| compound | case | functional | density of states within about 0.2 eV of the Fermi level [states/eV per atom] |
|---|---|---|---|
| Al5NiCo2Ir2 | thin (110)-oriented layer, ~8 Å slab cut parallel to the {101} planes of the tetragonal parent structure | DFT (LDA) | 0.605 |